First-principles data

ωB97M-V//r²SCAN+rVV10 gives HBr on F-terminated Si(111), all top-layer Si dangling bonds capped by F (coverage 0.87 × 10¹⁴ cm⁻², molecular state) (remark: not checked against measurements; an idealized termination) an adsorption energy, negative when adsorption is favourable of -0.12 eV.
rev-vdW-DF2 gives (CH3)2NNH2 adsorbed on Mo(110) precovered with 10.7 NH per nm² (1.12 nm² cell) (remark: this method missed its lab check on clean surfaces) a surface binding energy of the adsorbate, Eb (negative if bound) of -0.63 eV.
RPBE//rev-vdW-DF2 predicts that SiH3CH3 adsorbed on Ni/Si-terminated NiSi(111) precovered with 1.9 (EtCp) per nm² (1.54 nm² cell) (remark: the same calculation in rev-vdW-DF2 missed its lab check on clean surfaces) has a surface binding energy of the adsorbate, Eb (negative if bound) of 0.42 eV.
optB88-vdW//rev-vdW-DF2 gives Ni(CO)4 on the mixed aluminum/nickel-terminated NiAl (110) surface (remark: the same calculation in rev-vdW-DF2 missed its lab check) a surface binding energy of the adsorbate, Eb (negative if bound) of -1.66 eV and a formation energy (reference phases: Ni(s), CH4(g), H2O(g), H2(g)) of 6.11 eV.
RPBE//rev-vdW-DF2 predicts that MoO2Cl2 adsorbed on (112)-oriented, Si-terminated tetragonal MoSi2 after prior adsorption of 4.8 Cl atoms/nm² (in-plane cell area 1.24 nm²) (remark: the same calculation in rev-vdW-DF2 missed its lab check on clean surfaces; the surface itself rearranges; the layer rearranges into a higher form than its reference, and a lower one may exist) has a surface binding energy of the adsorbate, Eb (negative if bound) of 0.27 eV.
rev-vdW-DF2 gives Si2Cl6* on Si-terminated C54-TiSi2(111) precovered by Br* at 8.8 nm⁻² (in-plane cell area 1.36 nm²) (remark: this method missed its lab check on clean surfaces; the surface itself rearranges; the layer rearranges into a lower form than its reference; the search may have missed a lower arrangement of the layer; may include a further rebuilding of the surface; the layer is metastable) a surface binding energy of the adsorbate, Eb (negative if bound) of -0.37 eV and a weakening of adsorption relative to the clean surface (positive if weaker) of 0.13 eV.
rev-vdW-DF2 gives N2 on Ru(0001) with 1.9 preadsorbed MeCp ligands per nm² (in-plane cell area 1.59 nm²) (remark: this method missed its lab check on clean surfaces) a surface binding energy of the adsorbate, Eb (negative if bound) of -0.83 eV.
rev-vdW-DF2 predicts that Al(C2H5)3 adsorbed on Al-terminated Al3Ta(110) precovered with 7.2 CH3 per nm² (1.4 nm² cell) (remark: this method missed its lab check on clean surfaces; it may split as it lands; the layer has a lower arrangement that the search missed) has a surface binding energy of the adsorbate, Eb (negative if bound) of -0.65 eV.
RPBE-D3//r²SCAN+rVV10 gives acetic acid adsorbed on hydroxylated α-Al2O3(0001), with 5.1 terminal OH and 5.1 bridging OH per nm² (coverage 0.73 × 10¹⁴ cm⁻², molecular state) (remark: not checked against measurements; a bond of the surface opens) an adsorption energy, negative when adsorption is favourable of -1.16 eV.
optB88-vdW//rev-vdW-DF2 predicts that atomic iodine adsorbed on the Si-terminated (110) surface of Mo3Si with 14.8 preadsorbed fluorine atoms per nm² (in-plane cell area 1.35 nm²) (remark: the same calculation in rev-vdW-DF2 missed its lab check on clean surfaces; the surface itself rearranges; the layer has a lower arrangement that the search missed; may include a further rebuilding of the surface) has a surface binding energy of the adsorbate, Eb (negative if bound) of -2.19 eV.
RPBE-D3//r²SCAN+rVV10 gives W(NtBu)2(NMe2)2 adsorbed on bare MgO(100) (coverage 0.57 per nm², intact) (remark: not checked against measurements) an adsorption energy, negative when adsorption is favourable of -1.88 eV.
RPBE-D3//r²SCAN+rVV10 gives OH on AlN(10-10) where each outermost Al holds one NH2 and each outermost N holds one H (coverage 1.08 × 10¹⁴ cm⁻², molecular state) (remark: not checked against measurements) an adsorption energy, negative when adsorption is favourable of -1.07 eV.